Computed values

[HSE06-D3(BJ)//r2SCAN+rVV10] a-SiO2 with a surface OH coverage of 4.1 per nm², bis(ethylcyclopentadienyl)ruthenium adsorbed on a full inhibitor layer of HCOOH (bound by HCOOH + OH* → CHO2* + H2O; 4.1 per nm²), 1.45 nm² cell (remark: not checked against measurements; one patch of a glass that a learned potential made; the slab has a lower form): adsorption energy for molecular (undissociated) adsorption, negative if favorable = -0.89 eV